Computed values

* Cs₂SrCeO₄ (P2/m): r²SCAN shortest Ce–O bond length 2.20 angstrom, shortest Sr–O bond length 2.54 angstrom, shortest Cs–O bond length 3.01 angstrom
* NbWFe₄ (F4̄3m): r²SCAN E_f 0.1 eV/atom
* Ti₃Co₂Pd (P4/mmm): r²SCAN largest local spin moment inside an integration sphere 1.39 μ_B
* La₄PtN₂Te₂ (C2/m): r²SCAN+rVV10 electron occupation of the 5d subshell per lanthanum atom 1.8, mean energy of the filled lanthanum 5d states measured from the valence band edge -2.16 eV, electron occupation of the 4f subshell per lanthanum atom 0.2, mean energy of the filled lanthanum 4f states measured from the valence band edge -1.15 eV, electron occupation of the 5d subshell per platinum atom 9.1, mean energy of the filled platinum 5d states measured from the valence band edge -2.17 eV
* Rb6MoP4 (P63mc): r²SCAN+rVV10 shifted to the HSE06 gap theoretical absorption onset relative to the band gap 0.40 eV, direct absorption onset at α = 10 μm⁻¹ 1.98 eV, α_dir(589 nm) 29 per μm, ideal PCE at 0.5 μm absorber thickness (direct transitions only) 22.4 %
* AgNb₃O₈ (Ibam): r²SCAN effective electron mass in the a direction 0.94 m0, b-axis electron effective mass 2.4 m0, electron effective mass along [001] 4.8 m0
* CsLuCr2O8 (P-3m1): r²SCAN shifted to the HSE06 gap direct absorption onset at α = 1 μm⁻¹ 4.07 eV, theoretical absorption onset relative to the band gap 0.10 eV, direct absorption onset at α = 10 μm⁻¹ 4.18 eV, α_dir(589 nm) 0.00 per μm, ideal PCE at 0.5 μm absorber thickness (direct transitions only) 0.0 %
* KMoOCl₄ (P2₁/c): r²SCAN+U+rVV10 effective electron mass in the a direction 6.7 m0, b-axis electron effective mass 11 m0
* MnAu₂Cl₈ (C2/c): r²SCAN+U+rVV10 largest local spin moment inside an integration sphere 4.49 μ_B
* La₇Pt₂Ag (P4/mbm): r²SCAN magnetization M 0.0 Bohr magnetons per atom
* AgCuIn2S4 (I-42m): r²SCAN unsigned quadrupole coupling constant (QCC) of S 12.3 MHz, highest ν_NQR(S) 6.68 MHz
* NaTlFe₂I₈ (C2/m): r²SCAN+U+rVV10 shortest Fe–I bond length 2.54 angstrom, shortest Na–I bond length 3.12 angstrom, shortest Tl–I bond length 3.45 angstrom